the gas-phase dissociative ionization e⁻ + VOBr3 → VBr3 + O⁺ + 2 e⁻ by PBE0-D3(BJ)//ωB97X-D3(BJ) (remark: not checked against measurements; the double hybrid and the other functionals disagree) → thermochemical threshold Eth(0 K) 19.09 eV
ordered Ge0.25Si0.75 [P-4m2, No. 115], iridium substituting for germanium, ordered alloy, under the most favorable growth conditions for the defect, Δμ_Ir = -1.78 eV and Δμ_Ge = 0 eV relative to the elemental phases by r2SCAN with HSE06 band edges (remark: the defect may not keep this charge in a larger cell; not checked against measurements) → ΔEf(q = -2) with the Fermi energy at the VBM 4.45 eV